Compound; Symmetry; Method; Remark; Result
RhSrGe2; Cmcm; r²SCAN; -; "wavelength (dip in reflectance) 400 nm; reflectance (dip in reflectance) 33 %"
Cr4WTi; F-43m; r²SCAN; metallic, and in good metals electrons carry most of the heat; "bulk over shear modulus 3.11; longitudinal sound speed 6.26 km/s; transverse sound speed 2.97 km/s; mean sound speed 3.34 km/s; Debye temperature 423 K; minimum lattice thermal conductivity 1.2 W/(m K)"
BiAgSr2S4; P2/m; r²SCAN+rVV10 shifted to the HSE06 gap; -; "refractive index at 589 nm (at 33° from a) 2.70; refractive index at 589 nm (along b) 2.84; refractive index at 589 nm (at 13° from c) 2.98"
C12H8CuIN4; P-1; r²SCAN+rVV10 shifted to the HSE06 gap; -; "refractive index at long wavelengths 1.90; electronic permittivity 3.60; refractive index at 589 nm 2.00; birefringence at long wavelengths 0.346; birefringence at 589 nm 0.360; onset of direct absorption at 1 per μm 2.44 eV"
WNa4O5; P-1; HSE; -; "computed least direct gap 5.06 eV; computed band gap with spin-orbit coupling 4.98 eV; computed least direct gap with spin-orbit coupling 5.00 eV"
GaScZn3O6; R3m; r²SCAN; -; "nearest neighbours (Ga–O) 1.88 Å; nearest neighbours (Zn–O) 1.95 Å; nearest neighbours (Sc–O) 2.14 Å"
Ta2KTe4; C2/m; r²SCAN+rVV10; -; "reflectance (450 nm) 34 %; reflectance (550 nm) 32 %; reflectance (633 nm) 32 %; reflectance (650 nm) 31 %"
Pd3NiLa2Sb4; P-4m2; r²SCAN; -; "absorption of a small sphere in water (400 to 700 nm) 18 μm²/μm³; absorption of a small sphere in water (700 to 1350 nm) 7.5 μm²/μm³"
AuScGe; F-43m; r²SCAN; -; "electrons per atom (filled shells, Ge 4p) 3.3; band centre from the valence band top (filled shells, Ge 4p) -3.00 eV"
La5Ge3; P6_3/mcm; r²SCAN; -; "mean Bader charge (La) 1.20 e; mean Bader charge (Ge) -1.92 e"
C14H24AuKN2O6S2; P-1; r²SCAN+rVV10; -; "elastic constant (C44) 7.3 GPa; elastic constant (C55) 5.3 GPa; elastic constant (C66) 3.9 GPa; elastic constant (C14) 0.4 GPa; elastic constant (C15) 2.2 GPa; elastic constant (C16) 1.4 GPa"
Pd3HfMg2; Cmmm; r²SCAN; -; "field gradient Vzz (Hf) 2.75 ×10²¹ V/m²; field gradient's asymmetry (Hf) 0.46; quadrupole coupling size (Hf) 224 MHz; highest NQR line (Hf) 47.0 MHz"
orthorhombic WBi2O6; Pca2_1; r²SCAN shifted to the HSE06 gap; -; "onset of direct absorption at 1 per μm 3.99 eV; computed onset above band gap 0.62 eV; onset of direct absorption at 10 per μm 4.60 eV; direct absorption at 589 nm 0.00 per μm; efficiency of an ideal solar cell 0.5 μm thick by direct absorption 0.4 %"
Tl2ScPaSe4; P2/m; r²SCAN+rVV10; -; "nearest neighbours (Sc–Se) 2.75 Å; nearest neighbours (Pa–Se) 2.85 Å; nearest neighbours (Tl–Se) 3.23 Å"
InAg6Mg; P4/mmm; r²SCAN; -; "reflectance (450 nm) 59 %; reflectance (550 nm) 72 %; reflectance (633 nm) 76 %; reflectance (650 nm) 80 %"
Cu2InGaS4; I-42m; r²SCAN; -; "electrons per atom (filled shells, Cu 3d) 9.8; band centre from the valence band top (filled shells, Cu 3d) -1.80 eV; electrons per atom (filled shells, In 5s) 1.0; band centre from the valence band top (filled shells, In 5s) -7.25 eV; electrons per atom (filled shells, In 5p) 1.5; electrons per atom (filled shells, Ga 4s) 1.0"